Simulation summary

Compound	Symmetry	Functional	Result
C8H9BCuF6N4	P4/nbm	r²SCAN+rVV10	shortest C–H bond length 1.08 Å; shortest H–F bond length 1.12 Å; shortest C–N bond length 1.34 Å; shortest B–F bond length 1.41 Å; shortest Cu–N bond length 2.01 Å
NaFeTi3O8	No. 8	r²SCAN+U	theoretical E_g (direct) 2.93 eV
Ca4In3Ge	No. 123	r²SCAN	shortest Ca–Ge bond length 3.16 Å; shortest Ca–In bond length 3.30 Å
YIrPdSi2	No. 119	r²SCAN	per-atom electron population of the occupied Y(4d) states 2.1; occupied Y 4d band center relative to the Fermi level -3.03 eV; per-atom electron population of the occupied Ir(5d) states 8.1; occupied Ir 5d band center relative to the Fermi level -3.56 eV; per-atom electron population of the occupied Pd(4d) states 9.2; occupied Pd 4d band center relative to the Fermi level -4.52 eV
SrSn	Cmcm	r²SCAN	wavelength at the reflectance minimum 440 nm; R at the reflectance dip 40 %
KZr2Te6	No. 38	r²SCAN+rVV10	wavelength at the reflectance minimum 520 nm; R at the reflectance dip 31 %
GdMn2O5	No. 55	r²SCAN+U	electron effective mass m_n* (density of states) 4.4 m₀; effective density of states at the conduction band edge at 300 K 2.3e+20 cm⁻³; gap to the next-higher conduction band in the same spin channel 0.00 eV; m_h* 6.5 m₀; hole DOS effective mass 6.8 m₀; valence-band effective DOS at 300 K 4.5e+20 cm⁻³
Mg3PtBi	P21/m	r²SCAN	density of states at the Fermi energy 0.25 per eV per atom
CuVS2	No. 194	r²SCAN + SOC	magnetic anisotropy energy density -0.044 MJ/m³; E_MAE -0.018 meV per magnetic atom
BaIn2Ga2	No. 139	r²SCAN	ratio of absorption cross-section to particle volume for a small sphere suspended in water at wavelengths of 400 to 700 nm 13 μm²/μm³; ratio of absorption cross-section to particle volume for a small sphere suspended in water at wavelengths of 700 to 1350 nm 4.8 μm²/μm³
Cu2HgO4	No. 88	r²SCAN + SOC	r2SCAN gap with SOC 0.44 eV
InCrWO6	No. 163	r²SCAN + SOC	magnetic anisotropy energy density -0.077 MJ/m³; E_MAE -0.049 meV per magnetic atom
WO(P2O7)	No. 12	r²SCAN+rVV10	hole DOS effective mass 13 m₀; valence-band effective DOS at 300 K 1.2e+21 cm⁻³; energy separation between the two highest valence bands 0.26 eV
Y3Ga5SnO14	No. 150	r²SCAN	shortest Ga–O bond length 1.81 Å; shortest Sn–O bond length 2.06 Å; shortest Y–O bond length 2.25 Å
Sc3OsC4	No. 71	r²SCAN	real part of the dielectric function at 633 nm 6.4; optical dielectric constant (imaginary part, 633 nm) 20
C4H8AgNO3S2	No. 14	HSE06	theoretical E_g (direct) 3.88 eV; theoretical E_gap with SO coupling 3.87 eV